{"compound": "Rb₂K₂Cd₂SnSi", "space_group": "Amm2, #38", "method": "PET-OMat-S (machine-learned potential)", "B_0 [GPa]": 13}
{"compound": "Ba₄CaAl₅Sn", "space_group": "P6̄m2, #187", "system": "lead dopant on a tin site, on 1 of 4 sublattice sites", "method": "r²SCAN", "energy of substitution [eV]": 0.1}
{"compound": "Rb₂ScAlF₄Cl₄", "space_group": "I4/mmm, #139", "method": "GGA-PBEsol", "longitudinal sound speed in the polycrystalline material [km/s]": 5.334, "polycrystalline shear wave velocity [km/s]": 3.037, "Θ_D (elastic) [K]": 365.5}
{"compound": "LaYSc₂Cu₄O₈", "space_group": "C2/m, #12", "method": "MACE-MPA-0 (machine-learned potential)", "B_0 [GPa]": 116}
{"compound": "BaPdCuGa₂", "space_group": "P4/nmm, #129", "method": "GGA-PBEsol", "ΔE_f [eV atom⁻¹]": -0.5}
{"compound": "Ca₂Ag₆Zn", "space_group": "P3̄m1, #164", "method": "GGA-PBEsol", "B_0 [GPa]": 74}
{"compound": "AuNi₅Se₈", "space_group": "F4̄3m, #216", "method": "r²SCAN", "N(E) within ~0.4 eV of E_F [states/eV per atom]": 0.595}
{"compound": "UCu₄Al₈", "space_group": "I4/mmm, #139", "system": "iron dopant on a copper site, on 1 of 8 sublattice sites", "method": "rVV10", "remark": "doubtful: it includes the strain energy of another functional's geometry", "energy of substitution [eV]": -0.6}